Computed values

HSE06 hybrid DFT gives the Ca_Si defect in 4H-silicon carbide (4H polytype, charge +1, spin 3/2, on the quasi-cubic site of Si, about Cs symmetry, nucleus: C with 4 Si at 1.86 to 1.90 Å, 5.54 Å from the atom with the most spin, mean of 2 alike) (remark: a state with opposed spins is lower; the ground state is unsure) an A_iso(¹³C) of 3.05 MHz, a dipolar ¹³C hyperfine coupling constant T (A∥ = a_iso + 2T) of 2.45 MHz, a Voronoi spin population of the atom of 0.061 electrons, a site-projected net spin of s character (PAW sphere) of 0.003 electrons and a site-projected net spin of p character (PAW sphere) of 0.039 electrons.